Computed values

r2SCAN+U+rVV10 run on NiBa2Br6 (space group No. 14) finished: principal component of the electric field gradient at the barium site = 3.29 ×10²¹ V/m², quadrupole asymmetry parameter for barium = 0.88, unsigned quadrupole coupling constant (QCC) of Ba = 18.8 MHz, highest-frequency Ba NQR line = 10.5 MHz, principal component of the electric field gradient at the nickel site = 2.71 ×10²¹ V/m², quadrupole asymmetry parameter for nickel = 0.79
r2SCAN meta-GGA run on Ca2PF (space group No. 59) finished: principal component of the electric field gradient at the phosphorus site = -1.94 ×10²¹ V/m², quadrupole asymmetry parameter for phosphorus = 0.08, principal component of the electric field gradient at the fluorine site = 0.45 ×10²¹ V/m², quadrupole asymmetry parameter for fluorine = 0.81
r2SCAN meta-GGA run on Sn2In3RhSr3 (space group No. 189) finished: principal component of the electric field gradient at the indium site = -9.06 ×10²¹ V/m², quadrupole asymmetry parameter for indium = 0.08, unsigned quadrupole coupling constant (QCC) of In = 169 MHz, highest-frequency In NQR line = 28.2 MHz, principal component of the electric field gradient at the tin site = -26.6 ×10²¹ V/m², quadrupole asymmetry parameter for tin = 0.00
r2SCAN+rVV10 run on C6H6BrClKNO3S (space group No. 14) finished: principal component of the electric field gradient at the bromine site = 94.4 ×10²¹ V/m², quadrupole asymmetry parameter for bromine = 0.02, unsigned quadrupole coupling constant (QCC) of Br = 705 MHz, highest-frequency Br NQR line = 353 MHz, principal component of the electric field gradient at the chlorine site = 34.9 ×10²¹ V/m², quadrupole asymmetry parameter for chlorine = 0.11
r2SCAN+rVV10 run on Sc5GeBi4 (space group No. 87) finished: principal component of the electric field gradient at the germanium site = 4.64 ×10²¹ V/m², quadrupole asymmetry parameter for germanium = 0.00, unsigned quadrupole coupling constant (QCC) of Ge = 22.0 MHz, highest-frequency Ge NQR line = 3.67 MHz, principal component of the electric field gradient at the bismuth site = 5.69 ×10²¹ V/m², quadrupole asymmetry parameter for bismuth = 0.14
r2SCAN+rVV10 run on CaHAt2 (space group No. 2) finished: principal component of the electric field gradient at the calcium site = 0.157 ×10²¹ V/m², quadrupole asymmetry parameter for calcium = 0.19, unsigned quadrupole coupling constant (QCC) of Ca = 0.155 MHz, highest-frequency Ca NQR line = 0.033 MHz, principal component of the electric field gradient at the hydrogen site = 3.23 ×10²¹ V/m², quadrupole asymmetry parameter for hydrogen = 0.01
r2SCAN meta-GGA run on PaBa3Li2O6 (space group No. 164) finished: principal component of the electric field gradient at the lithium site = 0.36 ×10²¹ V/m², quadrupole asymmetry parameter for lithium = 0.00, unsigned quadrupole coupling constant (QCC) of Li = 0.348 MHz, highest-frequency Li NQR line = 0.174 MHz, principal component of the electric field gradient at the oxygen site = -2.79 ×10²¹ V/m², quadrupole asymmetry parameter for oxygen = 0.09
r2SCAN+rVV10 run on SnPb2S3 (space group No. 44) finished: principal component of the electric field gradient at the lead site = -1.39 ×10²¹ V/m², quadrupole asymmetry parameter for lead = 0.26, principal component of the electric field gradient at the tin site = -0.79 ×10²¹ V/m², quadrupole asymmetry parameter for tin = 0.86
r2SCAN meta-GGA run on Ir2La3Ca2 (space group No. 12) finished: principal component of the electric field gradient at the calcium site = 2.80 ×10²¹ V/m², quadrupole asymmetry parameter for calcium = 0.49, unsigned quadrupole coupling constant (QCC) of Ca = 2.76 MHz, highest-frequency Ca NQR line = 0.576 MHz
r2SCAN meta-GGA run on Ti2NbAuC (space group P4/mmm) finished: principal component of the electric field gradient at the titanium site = -11.2 ×10²¹ V/m², quadrupole asymmetry parameter for titanium = 0.23, unsigned quadrupole coupling constant (QCC) of Ti = 67.0 MHz, highest-frequency Ti NQR line = 14.3 MHz, principal component of the electric field gradient at the niobium site = -23.4 ×10²¹ V/m², quadrupole asymmetry parameter for niobium = 0.00
r2SCAN+rVV10 run on CoFeSe2 (space group P-4m2) finished: principal component of the electric field gradient at the selenium site = -5.35 ×10²¹ V/m², quadrupole asymmetry parameter for selenium = 0.71
r2SCAN meta-GGA run on Ti2NiPtGa2 (space group P-6m2) finished: principal component of the electric field gradient at the titanium site = -3.71 ×10²¹ V/m², quadrupole asymmetry parameter for titanium = 0.03, unsigned quadrupole coupling constant (QCC) of Ti = 22.2 MHz, highest-frequency Ti NQR line = 4.75 MHz, principal component of the electric field gradient at the nickel site = 2.32 ×10²¹ V/m², quadrupole asymmetry parameter for nickel = 0.05